{"formula": "Zn4NiBe8", "sg": "#139", "xc": "DFT (PBE)", "ΔH_f [eV per atom]": 0.1}
{"formula": "TiHfSi3Ge", "sg": "#8", "xc": "DFT-LDA", "remark": "doubtful: it includes the strain energy of another functional's geometry", "ΔH_f [eV per atom]": -0.6}
{"formula": "V2Hf3Te10", "sg": "#164", "xc": "PBE+D3(BJ)", "ΔH_f [eV per atom]": -0.6}
{"formula": "L12 AgAu3", "xc": "DFT-LDA", "ΔH_f [eV per atom]": 0.0}
{"formula": "MnPtNi2", "sg": "C2/m", "xc": "DFT (PBE)", "ΔH_f [eV per atom]": -0.1}
{"formula": "ZrAl2PbO6", "sg": "#155", "xc": "r2SCAN meta-GGA", "ΔH_f [eV per atom]": -2.8}
{"formula": "GeSi7C8", "sg": "P3m1", "xc": "DFT (PBE)", "ΔH_f [eV per atom]": -0.2}
{"formula": "TiSnSe2Te2", "sg": "#156", "xc": "rev-vdW-DF2", "ΔH_f [eV per atom]": -0.4}